First-principles data

Formula, Method, Remark, log10 k_fwd (s⁻¹) at 200 °C, log10 k_fwd (s⁻¹) at 300 °C, log10 k_fwd (s⁻¹) at 400 °C, log10 of the reverse reaction rate per site in s⁻¹ at unit coverages and 300 °C
the reaction SiHBr* → SiH* + Br* on Si/Ti-terminated C54-TiSi2(131) (axes a < b < c), harmonic transition-state theory on r2SCAN+rVV10//rev-vdW-DF2, the same calculation in rev-vdW-DF2 missed its lab check on barriers, 11.9, 12.1, 12.1, 6.9